At the DFT-LDA level, Ti2Mo3Si4 [P2_1/c] shows a density of states within about 0.4 eV of the Fermi level of 0.724 states/eV per atom.